r2SCAN+rVV10 run on XeF2 on OH/H-terminated Si(100)-(2×1), one of each per dimer, with the OH groups all on one side of the dimer row, coverage 0.85 per nm², reacted: split into Xe (unbound) and 2 × F (on Si), 2 Xe-F bonds opened (remark: not checked against measurements; other products may be lower) finished: reactive adsorption energy from the gas (negative if exothermic) = -7.21 eV
ωB97M-V//r2SCAN+rVV10 run on XeF2 adsorbate on non-crystalline SiO2 with an areal density of 4.1 Si-CH3 groups per nm², coverage 0.69 per nm², reacted: split into Xe (unbound), CH3F (with CH3 from the surface, unbound) and F (on Si), 2 Xe-F bonds opened (remark: not checked against measurements; one small patch, and a learned potential made the glass; other products may be lower) finished: reactive adsorption energy from the gas (negative if exothermic) = -6.79 eV